Simulation summary

Crystal; System; Functional; Remark; IAO partial charge on Si in the ground state [e]
HfO2/SiO2 on a (001)-oriented silicon substrate; "Si atom (bonded to 3 O at 1.61 to 1.65 Å and 1 Si at 2.38 Å; 1.3 Å from the defect's centre; 1.7 Å into the amorphous SiO2 from the SiO2/HfO2 interface nearest the channel's upper face) at an O vacancy (charge 0; 1.6 Å into the amorphous SiO2 from the SiO2/HfO2 interface nearest the channel's upper face) in a stack"; HSE06; one small model of the interface; 1.42
SiO2/Si0.75Ge0.25(110) stack with the Si0.75Ge0.25 coherently strained to silicon; "Si atom (bonded to 3 O at 1.62 to 1.64 Å and 1 Si at 2.41 Å; 1.3 Å from the defect's centre; 2.6 Å into the amorphous SiO2 from the interface) at an O vacancy (charge 0; 3.4 Å into the amorphous SiO2 from the interface) in a stack"; HSE06; one small model of the interface; 1.38
amorphous Hf0.5Zr0.5O2 on amorphous SiO2; "Si atom (bonded to 3 O at 1.63 to 1.68 Å and 1 Si at 2.58 Å; 1.4 Å from the defect's centre; 2.0 Å into the amorphous SiO2 from the interface) at an O vacancy (charge 0; 3.1 Å into the amorphous SiO2 from the interface) in a stack"; HSE06; one small model of the interface; 1.32
SiO2 layer on the 4H-SiC(1-100) surface; "Si atom (bonded to 3 O at 1.56 to 1.57 Å; 2.1 Å from the defect's centre; 4.4 Å into the amorphous SiO2 from the interface) at an O vacancy (charge +2; 2.6 Å into the amorphous SiO2 from the interface) in a stack"; HSE06; one small model of the interface; 1.90
fully strained Si0.5Ge0.5 epilayer on (001)-oriented silicon; "Si atom (bonded to 2 Si at 2.36 to 2.49 Å and 1 Ge at 2.40 Å; 2.0 Å from the defect's centre; 2.1 Å into the Si0.5Ge0.5 from the interface) at a Ge vacancy (charge 0; 3.5 Å into the Si0.5Ge0.5 from the interface) in a stack"; HSE06; one small model of the interface; 0.01
Si2N2O on (001)-oriented Si; "Si atom (bonded to 1 O at 1.67 Å, 2 N at 1.73 to 1.77 Å and 1 Si at 2.36 Å; 1.3 Å from the defect's centre; 1.1 Å into the amorphous Si2N2O from the interface) at an O vacancy (charge 0; 0.5 Å into the amorphous Si2N2O from the interface) in a stack"; HSE06; one small model of the interface; 1.23
SiO2/Si3N4 stack; "Si atom (bonded to 1 O at 1.62 Å and 3 N at 1.72 to 1.79 Å; bonded to the added O; 3.1 Å into the amorphous Si3N4 from the interface) at interstitial O (charge 0; 2.4 Å into the amorphous Si3N4 from the interface) in a stack"; HSE06; "one small model of the interface; atoms move off their sites"; 1.59
(001)Si/SiO2 structure at 1.5% equibiaxial compressive strain; "Si atom (bonded to 4 Si at 2.34 to 2.58 Å; 2.1 Å from the defect's centre; 6.3 Å into the Si from the interface) at a Si vacancy (charge -1; spin moment 1 μB; 7.7 Å into the Si from the interface) in a stack"; HSE06; one small model of the interface; -0.11